| Crystal | Symmetry | Case | Theory | Remark | Result | experiment |
|---|---|---|---|---|---|---|
| HCl-treated TiO₂ anatase (101) (bare before treatment, 1.7 HCl/nm² adsorbed) | - | removal of one surface atom as H2O(g), 1.16 nm² surface cell | RPBE//r2SCAN+rVV10 | not checked against measurements; an upper bound | removal energy (at the easiest site found, with any ligands taken from the surface) 1.06 eV | - |
| 3C-SiC | F-43m, no. 216 | W dopant on a C site | DD-RSH-CAM | spin-orbit coupling matters here, and is left out; less sure for a partly filled d or f shell | transition level above valence band (+2/+1) 1.50 eV; transition level below conduction band (+2/+1) 0.95 eV; transition level above valence band (+1/0) 2.00 eV; transition level below conduction band (+1/0) 0.45 eV | SiC (4H, P63mc): defect level below the conduction band 1.45 eV (for W, deep donor (+/0), approximate optical photoionization threshold, photo-induced absorption threshold) |
| dissociative electron ionisation of an isolated Ni(C₂H₄)(CO)₂ molecule into Ni(CO)₂⁺, neutral C₂H₄ and 2 outgoing electrons | - | - | B2GP-PLYP-D3(BJ)//ωB97X-D3(BJ) | not checked against measurements; the double hybrid and the other functionals disagree | thermochemical threshold energy at 0 K 10.55 eV | - |
| amorphous indium gallium zinc oxide with an atomic ratio of In:Ga:Zn = 1:1:2 | - | Ga atom (neighbours O at 1.78, 1.82, 1.87 and 2.03 Å; nearest metal Zn at 2.90 Å; 4.48 Å from the defect) at interstitial H (charge 0; as H on metal; nearest metals Zn at 1.6 Å, Zn at 2.1 Å, Zn at 2.8 Å, Zn at 3.2 Å and In at 3.3 Å) | LAK on r2SCAN geometries | a learned potential made the glass; the structure isn't a minimum in HSE06; the isotropic part lacks core polarization; this form is never the stable one in HSE06 | isotropic ⁶⁹Ga hyperfine coupling 39.2 MHz; principal ⁶⁹Ga hyperfine value (smallest in size) 33.5 MHz; principal ⁶⁹Ga hyperfine value (middle in size) 34.8 MHz; principal ⁶⁹Ga hyperfine value (largest in size) 49.2 MHz | - |
| dissociation of C₃H₅O₃⁻ into H⁺ and C₃H₄O₃²⁻ in water | - | ligand, in any protonation state: L-lactate | DLPNO-CCSD(T)/CBS//B3LYP-D4 plus ωB97M-V/SMD solvation with no outer waters and a literature proton hydration energy | the same calculation in ωB97M-V/SMD missed its lab check; the method's mean absolute error on like measurements is 3.2 log units | pKa at 25 °C 28.3 | - |
| surface reaction cyclo[C(CH₂CH₃)(SiI)CHCHCHCH](ads) → EtCp(ads) + SiI(ads) on CoSi₂(111) with Si termination | - | - | rev-vdW-DF2 | not checked against measurements | reaction energy (each species adsorbed separately) -0.21 eV | - |
| single gas-phase pair of neutral Kr and Tc atoms | - | lowest electronic state found, relative to the separated-atom limit | scalar-relativistic MP2 | not checked against measurements | interaction energy (3 Å apart) 0.251 eV | - |
| surface reaction NH₃_ads → NH₂_ads + H_ads on Ru(0001) with 5.9 × 10¹⁴ cm⁻² of preadsorbed NH | - | surface cell area 1.02 nm² | rev-vdW-DF2 | this method missed its lab check on clean surfaces' barriers; the layer rearranges into a lower form than its reference | reverse activation barrier from the separately adsorbed products 1.36 eV | - |